Simulation summary

orthorhombic Ti6Ge5 (101) (space group Ibam, no. 72) was studied in LDA, where its surface energy equals 1.99 J/m2.
L12 Cu3Ag was studied in r²SCAN, where its calculated band gap equals 0.00 eV.
monoclinic CaIn2F8 (space group C2/m, no. 12) was studied in r2SCAN+rVV10, where its net moment equals 0.00 μB/atom.
Within r²SCAN, the (311) surface of CoGe2 (space group Cmce) (no spin) is found to have a surface energy of 1.22 J/m2.
Within PBEsol, cubic PbPa15N16 (space group Im-3m, no. 229) is found to have a density of 13.57 g/cm³, an energy above competing phases of 127 meV/atom and a states at Fermi level of 0.60 per eV per atom.
HoVO4 (space group I41/amd) was studied in r²SCAN, where its energy of formation equals -3.32 eV/atom.
KSmGeSe4 (space group P21) was studied in r2SCAN+rVV10, where its density equals 4.81 g/cm³ and its energy above competing phases equals -21 meV/atom. In experiments on KSmGeSe4 (monoclinic), the density is 4.76 g/cm³ (X-ray density).
Within r²SCAN, rhombohedral BiScTe3 (space group R3m, no. 160) is found to have a shear modulus of 16 GPa and a Young's modulus of 39 GPa.
Within r²SCAN, monoclinic V32N3 (203) (space group P2/m, no. 10) is found to have a surface energy of 2.84 J/m2.
Within an optimally tuned hybrid (PBE-based), monoclinic HgMoO4 (mercury(II) molybdate) (space group C2/c, no. 15) is found to have a tuned share of exact exchange at short range of 20.1 % and a spread of the Wannier function that it's tuned on of 1.04 Å².
orthorhombic ZrTa2C (100) (space group Cmmm, no. 65) was studied in r2SCAN+rVV10, where its work function equals 4.53 eV.
Within derived from HSE06, and from the study of doping limits (r2SCAN+rVV10, against HSE06's band edges), orthorhombic In5SnSb3Te (space group C222_1, no. 20) is found to have a span between the two doping limits of 0.21 eV.